Computed values

## Mg14ZnGa (space group P-6m2), neutral Zn interstitial, 48-atom cell, from the pure elements
DFT-r2SCAN results
remark: doubtful
ΔE_f: 0.8 eV

## MgRhSi2 (space group Cmcm, No. 63), neutral vacancy on the Si sublattice (VSi), 32-atom cell, from the pure elements
DFT-PBEsol results
ΔE_f: 1.6 eV